DFT results

At the PBEsol+DMFT level, MgMnPd4Au2N2 (space group I4/mmm) (remark: not the ground state) shows a maximum dynamically screened moment of a d shell in the paramagnetic state of 3.729 μ_B and a largest instantaneous d-electron local moment of 3.866 μ_B.
At the PBEsol+DMFT level, C15 LaCo2 (space group Fd-3m) shows a maximum dynamically screened moment of a d shell in the paramagnetic state of 0.477 μ_B, a largest instantaneous d-electron local moment of 1.530 μ_B and a m*/m_band of 1.865.
At the PBEsol+DMFT level, NiPtO3 (space group R-3) shows a maximum dynamically screened moment of a d shell in the paramagnetic state of 1.858 μ_B and a largest instantaneous d-electron local moment of 1.906 μ_B.
At the PBEsol+DMFT level, LaIr3Ni2 (space group P6/mmm) shows a maximum dynamically screened moment of a d shell in the paramagnetic state of 0.088 μ_B, a largest instantaneous d-electron local moment of 1.058 μ_B and a m*/m_band of 1.159.
According to PBEsol+DMFT, WPd2Ag (space group P4/mmm) has a maximum dynamically screened moment of a d shell in the paramagnetic state of 0.009 μ_B, a largest instantaneous d-electron local moment of 0.760 μ_B and a m*/m_band of 1.018.
At the PBEsol+DMFT level, ZrFeCo4 (space group F-43m) shows a maximum dynamically screened moment of a d shell in the paramagnetic state of 2.637 μ_B and a largest instantaneous d-electron local moment of 2.820 μ_B.
According to PBEsol+DMFT, MoPb2 (space group I4/mcm) has a maximum dynamically screened moment of a d shell in the paramagnetic state of 0.214 μ_B, a largest instantaneous d-electron local moment of 1.800 μ_B and a m*/m_band of 1.169.
According to PBEsol+DMFT, WVSi4 (space group P4/nmm) has a maximum dynamically screened moment of a d shell in the paramagnetic state of 0.165 μ_B, a largest instantaneous d-electron local moment of 1.823 μ_B and a m*/m_band of 1.141.
At the PBEsol+DMFT level, NbO (space group Pm-3m) (-1% uniaxial strain along [111]) shows a maximum dynamically screened moment of a d shell in the paramagnetic state of 0.118 μ_B, a largest instantaneous d-electron local moment of 1.581 μ_B and a m*/m_band of 1.127.
At the PBEsol+DMFT level, Mn2Ge (space group P63/mmc) (+1% biaxial strain in the (0001) plane, other dimensions held) shows a maximum dynamically screened moment of a d shell in the paramagnetic state of 3.315 μ_B and a largest instantaneous d-electron local moment of 3.520 μ_B.
According to PBEsol+DMFT, BaRuIrGe2 (space group I-4m2) has a maximum dynamically screened moment of a d shell in the paramagnetic state of 0.069 μ_B, a largest instantaneous d-electron local moment of 1.437 μ_B and a m*/m_band of 1.078.
According to PBEsol+DMFT, 1T-PdTe2 has a maximum dynamically screened moment of a d shell in the paramagnetic state of 0.013 μ_B, a largest instantaneous d-electron local moment of 0.818 μ_B and a m*/m_band of 1.018.
According to PBEsol+DMFT, MnO (space group P63mc) (remark: not the ground state) has a maximum dynamically screened moment of a d shell in the paramagnetic state of 4.826 μ_B and a largest instantaneous d-electron local moment of 4.844 μ_B.
At the PBEsol+DMFT level, VCuAl (space group P4/nmm) shows a maximum dynamically screened moment of a d shell in the paramagnetic state of 0.226 μ_B, a largest instantaneous d-electron local moment of 1.895 μ_B and a m*/m_band of 1.236.
According to PBEsol+DMFT, VNi8 (space group I4/mmm) has a maximum dynamically screened moment of a d shell in the paramagnetic state of 0.174 μ_B, a largest instantaneous d-electron local moment of 1.884 μ_B and a m*/m_band of 1.780.
According to PBEsol+DMFT, Zr2NbMoN4 (space group Pmm2) has a maximum dynamically screened moment of a d shell in the paramagnetic state of 0.162 μ_B, a largest instantaneous d-electron local moment of 1.646 μ_B and a m*/m_band of 1.100.
At the PBEsol+DMFT level, TiPdNiSi (space group F-43m) shows a maximum dynamically screened moment of a d shell in the paramagnetic state of 0.131 μ_B, a largest instantaneous d-electron local moment of 1.596 μ_B and a m*/m_band of 1.230.
According to PBEsol+DMFT, TiSn2Se6 (space group C2/m) (on the lattice of ZrSn2Se6) has a maximum dynamically screened moment of a d shell in the paramagnetic state of 0.046 μ_B and a largest instantaneous d-electron local moment of 1.421 μ_B.
At the PBEsol+DMFT level, Na3VS2Se2 (space group Cmm2) shows a maximum dynamically screened moment of a d shell in the paramagnetic state of 0.026 μ_B and a largest instantaneous d-electron local moment of 1.698 μ_B.
According to PBEsol+DMFT, ScCdNi4 (space group F-43m) has a maximum dynamically screened moment of a d shell in the paramagnetic state of 0.108 μ_B, a largest instantaneous d-electron local moment of 0.992 μ_B and a m*/m_band of 1.564.
At the PBEsol+DMFT level, Cr2NiPtN (space group P4/mmm) shows a maximum dynamically screened moment of a d shell in the paramagnetic state of 3.048 μ_B and a largest instantaneous d-electron local moment of 3.380 μ_B.
According to PBEsol+DMFT, NbRhCo2Ni2 (space group Imm2) has a maximum dynamically screened moment of a d shell in the paramagnetic state of 0.712 μ_B, a largest instantaneous d-electron local moment of 1.748 μ_B and a m*/m_band of 1.875.
According to PBEsol+DMFT, WC-type NbN (space group P-6m2) (+2.4% shear strain between [11-20] and [0001]) has a maximum dynamically screened moment of a d shell in the paramagnetic state of 0.000 μ_B and a largest instantaneous d-electron local moment of 1.568 μ_B.
At the PBEsol+DMFT level, Zr2CrMn2Fe (space group C2/m) shows a maximum dynamically screened moment of a d shell in the paramagnetic state of 1.671 μ_B, a largest instantaneous d-electron local moment of 2.625 μ_B and a m*/m_band of 2.642.
According to PBEsol+DMFT, GdCuMnGe2 (space group I-4m2) (-3.6% biaxial strain in the (100) plane, other dimensions held) has a maximum dynamically screened moment of a d shell in the paramagnetic state of 2.629 μ_B and a largest instantaneous d-electron local moment of 3.001 μ_B.
According to PBEsol+DMFT, Gd2MnFe2 (space group Immm) has a maximum dynamically screened moment of a d shell in the paramagnetic state of 0.791 μ_B, a largest instantaneous d-electron local moment of 2.224 μ_B and a m*/m_band of 1.798.
According to PBEsol+DMFT, Zr3TiBi2Sb2 (space group P3m1) has a maximum dynamically screened moment of a d shell in the paramagnetic state of 0.230 μ_B, a largest instantaneous d-electron local moment of 1.700 μ_B and a m*/m_band of 1.120.
According to PBEsol+DMFT, Ti4CoCuAl4 (space group Amm2) has a maximum dynamically screened moment of a d shell in the paramagnetic state of 0.281 μ_B, a largest instantaneous d-electron local moment of 1.658 μ_B and a m*/m_band of 1.315.
At the PBEsol+DMFT level, Co2Si (space group Fm-3m) shows a maximum dynamically screened moment of a d shell in the paramagnetic state of 0.258 μ_B, a largest instantaneous d-electron local moment of 1.384 μ_B and a m*/m_band of 1.514.
At the PBEsol+DMFT level, Ru2Ga3 (space group I4/mmm) shows a maximum dynamically screened moment of a d shell in the paramagnetic state of 0.093 μ_B, a largest instantaneous d-electron local moment of 1.438 μ_B and a m*/m_band of 1.095.
According to PBEsol+DMFT, Y2CoGe3 (space group Cm) has a maximum dynamically screened moment of a d shell in the paramagnetic state of 0.139 μ_B, a largest instantaneous d-electron local moment of 1.399 μ_B and a m*/m_band of 1.133.
According to PBEsol+DMFT, TaRh2Ga (space group I4/mmm) has a maximum dynamically screened moment of a d shell in the paramagnetic state of 0.040 μ_B, a largest instantaneous d-electron local moment of 1.226 μ_B and a m*/m_band of 1.057.